{"formula": "aqueous equilibrium [In(H2O)6]³⁺ + P2O7⁴⁻ ⇌ [In(HP2O7)(OH)(H2O)3]⁻ + 2 H2O", "case": "ligand, in any protonation state: pyrophosphate", "xc": "r2SCAN-D4/SMD//B3LYP-D4 with no outer waters", "remark": "the same calculation in ωB97M-V/SMD missed its lab check; the method's mean absolute error on like measurements is 8.8 log units", "log stability constant (log₁₀ K) at 25 °C": 43.6}
{"formula": "gaseous SiH3(NH2)⁺", "case": "doublet, cation of: aminosilane", "xc": "ωB97X-D3(BJ)", "largest ∠H–Si–N [degrees]": 104}
{"formula": "a-TiO2 with an OH site density of 4.1 sites/nm²", "case": "reaction O-H* + HfCp(NMe2)3 → O-Hf(C5H5)(NMe2)2* + HNMe2 (HfCp(NMe2)3 = (cyclopentadienyl)tris(dimethylamido)hafnium), 1.46 nm² cell", "xc": "r2SCAN+rVV10", "remark": "one patch of a glass that a learned potential made", "Hf-O distance of the bond formed in the reaction, in the product geometry [Å]": 2.42}
{"formula": "reduced-density amorphous InGaZnO4 (ρ = 5.24 g cm⁻³)", "case": "O atom (bonded to 1 In and 2 Ga; 2.86 Å from the defect) at interstitial H (charge -1; as H on metal; nearest metals Zn at 1.6 Å, Zn at 1.7 Å, Ga at 3.0 Å, In at 3.1 Å and Zn at 3.1 Å)", "xc": "r2SCAN meta-GGA", "remark": "not checked against measurements; a learned potential made the glass; usually not the lowest form at this charge; includes a lasting rearrangement of the glass; without the cell's charged background, about 0.2 eV higher per unit of positive charge; with the core hole its sign may differ", "O 1s binding energy shift without final-state effects, relative to the O average in the defect-free film [eV]": -0.47, "O 1s binding energy shift without final-state effects, relative to the same atom in the absence of the defect [eV]": 0.11}
{"formula": "Rh(CO)2⁺ + SiH3 + 2e⁻ channel in electron ionization of gas-phase Rh(SiH3)(CO)2", "xc": "B2GP-PLYP-D3(BJ)//ωB97X-D3(BJ)", "remark": "not checked against measurements; a ground state's spin is unsure", "thermochemical onset at 0 K [eV]": 11.02}
{"formula": "lanthanum interstitial in amorphous SiOCN with 11% hydrogen", "case": "mean over cells' lowest sites", "xc": "HSE06 on r2SCAN geometries", "remark": "not checked against measurements; the glass is a bond-switching model", "(+/3+) charge transition level above the VBM [eV]": 1.52}
{"formula": "polar orthorhombic (Pca21) ZrO2", "case": "(001) film at +1% biaxial strain, single domain, axis 1 the long one and 3 along the polarization as counted from fluorite", "xc": "DFT (PBEsol)", "remark": "not checked against measurements", "C44 [GPa]": 80, "C55 [GPa]": 78, "C66 [GPa]": 111}
{"formula": "interstitially incorporated H close to where the SiO2 film meets the 4H-SiC(1-100) substrate", "case": "5.6 Å into the amorphous SiO2 from interface 2, bonded to 1 O at charge +1, bonded to 1 Si at charge -1", "xc": "HSE06 hybrid DFT", "remark": "one site in one model", "net spin polarization N↑ − N↓ in charge state -1 [μB]": 0.00, "nearest-neighbour distance of the H atom (H–Si), q = -1 [Å]": 1.491, "IAO partial charge on H (charge state -1) [e]": -0.23}
{"formula": "bare TiN(100) slab", "case": "MoO2Cl2 adsorbed on a full inhibitor layer of HCOOH (bound by HCOOH → CHO2* + ½ H2; 5.6 per nm²), less one molecule per cell,, 1.78 nm² cell", "xc": "r2SCAN+rVV10", "remark": "not checked against measurements", "ΔE_ads for the molecularly adsorbed state (negative = stable) [eV]": -2.42}
{"formula": "bare Mo(110)", "case": "surface Mo atom (bonded to 2 H and 10 Mo, and to Se of the adsorbate; 0.1 Å above the adsorbate-free surface's top heavy atom) beside reacted H2Se (split into Se (on Mo) and 2 × H (on Mo)), coverage 0.89 per nm²", "xc": "r2SCAN on r2SCAN+rVV10 geometries", "remark": "other products may be lower", "initial-state Bader charge of Mo (no core hole) [e]": 0.40, "final-state Bader charge of Mo, including the core-hole charge [e]": -0.04}
{"formula": "clean C54-TiSi2(001)", "case": "reaction MoCl5 → MoCl4* + Cl* at a full inhibitor layer of acetylacetone (enol) (bound by Hacac → C5H7O2* + H*; 2.6 per nm²), 1.57 nm² cell, gas at 10 Pa", "xc": "transition-state theory on rev-vdW-DF2//r2SCAN+rVV10", "remark": "not checked against measurements; an unconfirmed saddle; each molecule is taken to wait as the bound ion; its electronic state is in doubt; the adsorbed precursor is ionized, so this holds only at about one per cell; the inhibitors move aside, over an unknown barrier; the slab has a lower form; with estimated vibrations", "Arrhenius activation energy at 400 °C, relative to the adsorbed state [eV]": 0.01, "base-10 logarithm of the unimolecular rate constant from the adsorbed state in s⁻¹ at 400 °C": 10.6, "log10 of the forward rate per site in s⁻¹ at 400 °C, ignoring the reverse reaction": 4.1}
{"formula": "wurtzite BeO", "sg": "P63mc", "case": "B on Be's site, in its lowest form at each charge", "xc": "DD-r2SCAN", "remark": "not checked against measurements", "Ω_rel for q = +1 with EF at the valence-band maximum [Å^3]": -2.3, "relaxation volume ΔV_rel of the +1 charge state, Fermi energy at the conduction band edge [Å^3]": 5.8, "dΔE_f/dε for (001) in-plane biaxial strain (positive in tension), q = +1, εF = 0 at the VBM [meV/%]": 115, "∂E_form/∂ε for [100] uniaxial loading with free lateral relaxation, tensile strain positive, charge +1, Fermi energy at the VBM [meV/%]": 43}